Simulation summary

SrB4O7 (Pmn21) was studied in PBE, where its calculated least direct gap equals 7.52 eV. LBO (lithium triborate) was studied in r2SCAN, where its calculated least direct gap equals 7.18 eV. In experiments on it, the band gap is 7.75 eV (298 K, direct).